Simulation summary

formula  method  remark  result
Mn_1 on clean AlN(10-10)  transition-state theory on r²SCAN+rVV10  this method missed its lab check on barriers  hopping rate per path in the easiest direction at 25 °C 3.4e+06 s⁻¹; hopping rate per path in the easiest direction at 100 °C 5.1e+07 s⁻¹; hopping rate per path in the easiest direction at 250 °C 1.1e+09 s⁻¹; hopping rate per path in the easiest direction at 400 °C 6.4e+09 s⁻¹
single Mo adatom on Ru(0001) with 0.25 ML Sn substituted into the top layer  transition-state theory on r²SCAN+rVV10 with PBEsol's prefactor  not checked against measurements; the slab's magnetism may be an artefact; the added element's arrangement is assumed  hopping rate per path in the easiest direction at 25 °C 4.1e-16 s⁻¹; hopping rate per path in the easiest direction at 100 °C 1.7e-10 s⁻¹; hopping rate per path in the easiest direction at 250 °C 0.00040 s⁻¹; hopping rate per path in the easiest direction at 400 °C 1.4 s⁻¹
single molybdenum adatom on copper (100) subjected to 3% in-plane biaxial compression  transition-state theory on PBEsol with r²SCAN+rVV10's prefactor  not checked against measurements  hopping rate per path in the easiest direction at 25 °C 7500 s⁻¹; hopping rate per path in the easiest direction at 100 °C 390000 s⁻¹; hopping rate per path in the easiest direction at 250 °C 3.5e+07 s⁻¹; hopping rate per path in the easiest direction at 400 °C 4.2e+08 s⁻¹
one adsorbed Re atom on an W(110) substrate  transition-state theory on PBEsol with r²SCAN+rVV10's prefactor  the same calculation in r2SCAN+rVV10 missed its lab check on barriers  hopping rate per path in the easiest direction at 25 °C 3e-06 s⁻¹; hopping rate per path in the easiest direction at 100 °C 0.011 s⁻¹; hopping rate per path in the easiest direction at 250 °C 120 s⁻¹; hopping rate per path in the easiest direction at 400 °C 22000 s⁻¹
one adsorbed Ti atom on an Mo(110) substrate  transition-state theory on RPBE with r²SCAN+rVV10's prefactor  the same calculation in r2SCAN+rVV10 missed its lab check on barriers  hopping rate per path in the easiest direction at 25 °C 8.2e+06 s⁻¹; hopping rate per path in the easiest direction at 100 °C 1.1e+08 s⁻¹; hopping rate per path in the easiest direction at 250 °C 2e+09 s⁻¹; hopping rate per path in the easiest direction at 400 °C 1e+10 s⁻¹
single Cu adatom on Ta(110) with 0.25 ML Mg substituted into the top layer  transition-state theory on RPBE with r²SCAN+rVV10's prefactor  not checked against measurements; the added element's arrangement is assumed  hopping rate per path in the easiest direction at 25 °C 8.4 s⁻¹; hopping rate per path in the easiest direction at 100 °C 1700 s⁻¹; hopping rate per path in the easiest direction at 250 °C 740000 s⁻¹; hopping rate per path in the easiest direction at 400 °C 2.2e+07 s⁻¹
Co adatom on Co(0001), ε_biax = −1.5%  transition-state theory on RPBE  not checked against measurements  hopping rate per path in the easiest direction at 25 °C 2.3e+10 s⁻¹; hopping rate per path in the easiest direction at 100 °C 5.9e+10 s⁻¹
one adsorbed Au atom on an Pt(111) substrate  transition-state theory on RPBE with r²SCAN+rVV10's prefactor  the same calculation in r2SCAN+rVV10 missed its lab check on barriers; only a scale, as the barrier is under 3 kT  hopping rate per path in the easiest direction at 400 °C 7.8e+10 s⁻¹
one adsorbed rhodium atom on the (111) surface of Rh  transition-state theory on RPBE with PBEsol's prefactor  the same calculation in r2SCAN+rVV10 missed its lab check on barriers; functionals disagree on its spin; only a scale, as the barrier is under 3 kT  hopping rate per path in the easiest direction at 250 °C 1.3e+11 s⁻¹; hopping rate per path in the easiest direction at 400 °C 2.4e+11 s⁻¹
one Ir adatom on Ir(111) with substitutional Ni at x = 0.25 in the first atomic layer  transition-state theory on RPBE with PBEsol's prefactor  not checked against measurements; the added element's arrangement is assumed  hopping rate per path in the easiest direction at 25 °C 2.6 s⁻¹; hopping rate per path in the easiest direction at 100 °C 690 s⁻¹; hopping rate per path in the easiest direction at 250 °C 390000 s⁻¹; hopping rate per path in the easiest direction at 400 °C 1.3e+07 s⁻¹
single Mn atom adsorbed on the bare (001) surface of W2N in the tetragonal β-Mo2N structure  transition-state theory on RPBE with rev-vdW-DF2's prefactor  the same calculation in r2SCAN+rVV10 missed its lab check on barriers; the adatom is metastable, as it's lower once it enters or rearranges the surface; the surface is metastable, as it has a lower form  hopping rate per path in the easiest direction at 25 °C 1000 s⁻¹; hopping rate per path in the easiest direction at 100 °C 82000 s⁻¹; hopping rate per path in the easiest direction at 250 °C 1.3e+07 s⁻¹; hopping rate per path in the easiest direction at 400 °C 2.1e+08 s⁻¹
a single Bi adatom on Ag(111)  transition-state theory on r²SCAN+rVV10  this method missed its lab check on barriers; only a scale, as the barrier is under 3 kT  hopping rate per path in the easiest direction at 25 °C 1.3e+11 s⁻¹; hopping rate per path in the easiest direction at 100 °C 2e+11 s⁻¹; hopping rate per path in the easiest direction at 250 °C 3.3e+11 s⁻¹; hopping rate per path in the easiest direction at 400 °C 4.4e+11 s⁻¹